DFT results

compound, space group, case, theory, remark, result, measured
monoclinic SnAg₄Pt, No. 12, -, DFT (r2SCAN), without LO-TO splitting, top optical phonon 176 cm-1, -
orthorhombic strontium pyrotantalate, No. 63, -, RS-DDH, -, calculated band gap 5.17 eV, band gap 4.55 eV (powder)
tetragonal CuAgPt, No. 107, -, PET-OMAD-S (machine-learned potential), -, lowest optical phonon at the zone centre (negative if imaginary) 101.5 cm⁻¹, -
tetragonal Ti₂Ba₃S₆, No. 139, -, PET-OMat-S (machine-learned potential), -, shear modulus (Hill average) 24.66 GPa; Young's modulus (Hill average) 63.14 GPa; elastic constant C11 85.06 GPa; elastic constant C12 43.32 GPa; elastic constant C13 24.48 GPa; elastic constant C33 79.73 GPa, -
rhombohedral AlGa₅InAs₇, No. 160, -, DFT (r2SCAN), without LO-TO splitting, top optical phonon 379 cm-1, -
rhombohedral ordered Cd₀.₆Zn₀.₄Se₀.₄Te₀.₆, No. 160, "biaxial ε_∥ = -0.75%, (0001) plane", PET-OMat-S (machine-learned potential), -, lowest optical phonon at the zone centre (negative if imaginary) 24.37 cm⁻¹, -
tetragonal ordered In₀.₈Ga₀.₂P₀.₈As₀.₂, No. 119, -, hybrid DFT (HSE06), -, volume 25.1 Å³/atom, -
cubic GaYF₆, No. 225, -, r²SCAN+D3(BJ)-ATM, -, energy of formation -3.66 eV/atom, -
Cu2Au2Ag, C2/c, -, DFT (PBEsol), -, volume 14.8 Å³/atom, -
L12 CrPd3, Pm-3m, -, OFR2, -, volume 14.4 Å³/atom, -
SrAu4Ag, F-43m, -, PET-MAD-S 1.6 (machine-learned potential), -, longitudinal speed of sound in a polycrystal 3.115 km/s; transverse speed of sound in a polycrystal 1.349 km/s; elastic Debye temperature 164.9 K, -
tetragonal ordered RbNaSe₀.₅Te₀.₅, No. 99, -, SCAN, doubtful, hole mass (harmonic mean over directions) 1.153 m_e, -
orthorhombic ordered Hg₀.₅Zn₀.₅Se, No. 31, -, DFT (r2SCAN), -, energy of formation -0.54 eV/atom, -
rhombohedral Al₄Ni, No. 166, -, SevenNet-l3i5 (machine-learned potential), -, volume 14.7 Å³/atom, -
hexagonal SnMgS₂, No. 186, -, hybrid DFT (HSE06), -, calculated band gap 1.66 eV, -
rhombohedral PbAg₂SrCl₆, No. 148, uniaxially strained by +0.75% along [1-100], hybrid DFT (HSE06), -, "calculated smallest direct gap 4.875 eV; energy relative to the unstrained cell 0.086 meV/atom; uniaxial stress, positive in tension 0.116 GPa", -